{"formula": "Cu2SnSe2S", "sg": "Cc", "case": "temperature: 300", "xc": "Boltzmann equation in r²SCAN", "remark": "without scattering by electrons", "direction-averaged lattice contribution to the thermal conductivity at room temperature from Boltzmann transport theory at the r2SCAN level [W m-1 K-1]": 3.74, "lattice contribution to the thermal conductivity along the least conducting axis at room temperature, calculated by solving the BTE with the r²SCAN functional [W m-1 K-1]": 3.46, "lattice thermal conductivity anisotropy ratio κ_max/κ_min at room temperature (BTE, r2SCAN)": 1.15}
{"formula": "BiGeTe3", "sg": "R-3", "case": "temperature: 300", "xc": "Boltzmann equation in r²SCAN+D4", "direction-averaged lattice contribution to the thermal conductivity at room temperature from Boltzmann transport theory at the r2SCAN level [W m-1 K-1]": 2.03, "κ_lat along the lowest-conductivity axis (T = 300 K, r2SCAN+rVV10) [W m-1 K-1]": 0.718, "lattice thermal conductivity anisotropy ratio κ_max/κ_min at room temperature (BTE, r2SCAN)": 3.74, "mode-averaged phonon linewidth normalized by frequency at room temperature in r2SCAN with van der Waals corrections [%]": 1.7, "off-diagonal share of the lattice thermal conductivity at room temperature from r2SCAN Boltzmann transport [%]": 3.97}
{"formula": "Cu2ZnSiTeSe3", "sg": "P1", "case": "temperature: 300", "xc": "Boltzmann equation in r²SCAN+rVV10", "direction-averaged lattice contribution to the thermal conductivity at room temperature from Boltzmann transport theory at the r2SCAN level [W m-1 K-1]": 5.09, "lattice contribution to the thermal conductivity along the least conducting axis at room temperature, calculated by solving the BTE with the r²SCAN functional [W m-1 K-1]": 4.94, "lattice thermal conductivity anisotropy ratio κ_max/κ_min at room temperature (BTE, r2SCAN)": 1.06, "mean ratio of phonon line width to phonon frequency at room temperature (DFT-BTE, r2SCAN) [%]": 2.15, "off-diagonal share of the lattice thermal conductivity at room temperature from r2SCAN Boltzmann transport [%]": 2.09}
{"formula": "CdFe2O4 spinel ferrite", "case": "temperature: 300", "xc": "Boltzmann equation in r²SCAN", "remark": "without scattering by spins", "direction-averaged lattice contribution to the thermal conductivity at room temperature from Boltzmann transport theory at the r2SCAN level [W m-1 K-1]": 7.25, "lattice contribution to the thermal conductivity along the least conducting axis at room temperature, calculated by solving the BTE with the r²SCAN functional [W m-1 K-1]": 7.25, "lattice thermal conductivity anisotropy ratio κ_max/κ_min at room temperature (BTE, r2SCAN)": 1.00}
{"formula": "MgHg2ZnSe4", "sg": "I-4", "case": "temperature: 300", "xc": "Boltzmann equation in r²SCAN", "direction-averaged lattice contribution to the thermal conductivity at room temperature from Boltzmann transport theory at the r2SCAN level [W m-1 K-1]": 0.79, "lattice contribution to the thermal conductivity along the least conducting axis at room temperature, calculated by solving the BTE with the r²SCAN functional [W m-1 K-1]": 0.78, "lattice thermal conductivity anisotropy ratio κ_max/κ_min at room temperature (BTE, r2SCAN)": 1.03, "mean ratio of phonon line width to phonon frequency at room temperature (DFT-BTE, r2SCAN) [%]": 5.16, "off-diagonal share of the lattice thermal conductivity at room temperature from r2SCAN Boltzmann transport [%]": 13.12}
{"formula": "AgZnInTe3", "sg": "C2221", "case": "temperature: 300", "xc": "Boltzmann equation in r²SCAN+rVV10", "direction-averaged lattice contribution to the thermal conductivity at room temperature from Boltzmann transport theory at the r2SCAN level [W m-1 K-1]": 2.08, "lattice contribution to the thermal conductivity along the least conducting axis at room temperature, calculated by solving the BTE with the r²SCAN functional [W m-1 K-1]": 1.59, "lattice thermal conductivity anisotropy ratio κ_max/κ_min at room temperature (BTE, r2SCAN)": 1.46, "mean ratio of phonon line width to phonon frequency at room temperature (DFT-BTE, r2SCAN) [%]": 2.52, "off-diagonal share of the lattice thermal conductivity at room temperature from r2SCAN Boltzmann transport [%]": 5.02}